At the MACE-MPA-0 (machine-learned potential) level, ordered Ta0.25Nb0.75O2 in Pmmm (under biaxial strain of +1% in the (001) plane) shows an energy relative to the unstrained cell of 3.063 meV/atom and a mean in-plane stress, positive in tension of 3.902 GPa.

According to GGA-PBE, Mn2PdZn in P4/mmm (under biaxial strain of +1% in the (001) plane) has a lattice constant a of 3.196 Å, a lattice constant c of 5.728 Å, a density of 7.995 g/cm³, a mean distance to the nearest neighbour of 2.669 Å, a shortest distance from Mn to its first shell of neighbours of 2.663 Å and a longest distance from Mn to its first shell of neighbours of 3.196 Å.